First-principles data

When α-cristobalite GeO2 (P41212) is calculated with optB86b-vdW, the computed E_g is 3.2 eV. In the lab, GeO2 (rutile, P42/mnm) shows a band gap of 4.68 eV.

When Pd2Ni3GeSi3 (Amm2) is calculated with HSE06 hybrid DFT, the computed E_g is 0.0 eV.

When Pd3Ni3Ag2AuSn6 (R3) is calculated with HSE06 hybrid DFT, the computed E_g is 0.0 eV.

We ran HSE06 hybrid DFT on CsCl-type IrGa (Pm-3m) and found that its computed E_g is 0.0 eV.